According to GGA-PBEsol, Zr3MnIn6 (Pm) has a magnetization M of 0.31 μB per atom.
According to r²SCAN, the (010) facet of GdSeO3Cl (Pnma) (3.5 Å film) has a magnetization M of 1.17 μB per atom.
At the HSE12s level, a (100) film of CaVO3 (about 8 Å thick) shows a magnetization M of 0.20 μB per atom.
According to r²SCAN, IrCo7Ni2 (C2/m) has a magnetization M of 1.47 μB per atom.
According to GGA-PBEsol, the (010) surface of FePd5 (Cmmm) (5.7 Å film) has a magnetization M of 0.83 μB per atom.
At the HSE level, corundum-type V2O3 (R-3c) shows a magnetization M of 0.80 μB per atom.
At the r²SCAN level, the (110) surface of Fe2CoPtB2 (Fmm2) (7.4 Å film) shows a magnetization M of 1.15 μB per atom.
At the r²SCAN level, a 2D slab of TiCrCl6 shows a magnetization M of 0.50 μB per atom.
At the r²SCAN level, the (110) facet of Mn3Pt2Ni5 (Pmmm) (4.2 Å film) shows a magnetization M of 1.70 μB per atom.
According to GGA-PBEsol, Ca2CoMoO6 (I4/m) has a magnetization M of 0.30 μB per atom.
At the HSE level, a (100) film of FePtNi (about 8 Å thick (on the ordered crystal's own axes), with Co for the outermost Fe) shows a magnetization M of 1.35 μB per atom.
At the PBEsol+SOC level, the (0001) surface of CoNi2 (P-3m1) (6.0 Å film) shows a magnetization M of 1.06 μB per atom.
At the GGA-PBEsol level, V2AlFe5 (C222) (remark: doubtful) shows a magnetization M of 0.85 μB per atom.
According to r²SCAN, FePt4Pd (P4/mmm) has a magnetization M of 0.76 μB per atom.
According to DFT-LDA, the (100) facet of Co3Ni (Pmmn) (11.9 Å film) has a magnetization M of 1.38 μB per atom.
According to r²SCAN, Fe5Ag3PtNi (Pmm2) has a magnetization M of 1.61 μB per atom.
At the r²SCAN level, the (010) facet of TiVO4 (Imm2) (9.4 Å film) shows a magnetization M of 0.17 μB per atom.
At the r²SCAN level, CoPd (P-6m2) shows a magnetization M of 1.13 μB per atom. As measured, CoPd (Fm-3m) has a saturation moment per atom of 1.16 μB (extrapolated to 0 K and infinite field, magnetic induction).
According to GGA-PBEsol, the (100) facet of Zr2VSi2 (P4/mbm) (9.9 Å film) has a magnetization M of 0.30 μB per atom.
At the rev-vdW-DF2 level, CrRu3Al2 (Cmmm) shows a magnetization M of 0.14 μB per atom.
According to HSE, Sc2CrF8 (C2/m) has a magnetization M of 0.36 μB per atom.
At the HISS level, Mn3Ir2Se8 (C2/m) (remark: not the ground state) shows a magnetization M of 0.85 μB per atom.
According to HSE, the (110) facet of Gd3CuO6 (P-1) (5.9 Å film) has a magnetization M of 2.10 μB per atom.
At the DFT-LDA level, CsNpCuS3 (Cmcm) shows a magnetization M of 0.50 μB per atom.